First-principles data

We ran HSE06 on r²SCAN geometries on an O atom (bonded to 1 In, 1 Ga and 1 Zn; 3.57 Å from the defect) at an O vacancy holding one H (charge +1; as H on metal; the missing O was bonded to 1 In, 1 Ga and 2 Zn; nearest metals Ga at 1.9 Å, Zn at 2.3 Å, Zn at 2.4 Å, In at 2.5 Å and Zn at 3.2 Å) in amorphous InGaZnO4 (remark: such values missed their lab check; a learned potential made the glass; the sign means little, as η is near 1) and found that its quadrupole coupling C_Q of ¹⁷O is 5.02 MHz.